Task: estimate the PBEsol at r²SCAN's lattice result for phosphorus replacing oxygen in monoclinic ZnGaInO4 (P2/m) (Ga and Zn ordered in rows, charge -1, Cs symmetry, atom: the defect's P, with 1 Zn and 3 In as neighbours) (remark: the structure may be metastable in r2SCAN).
Answer: single-atom (Einstein) wavenumber (stiffest axis, with all other atoms held) 477 cm-1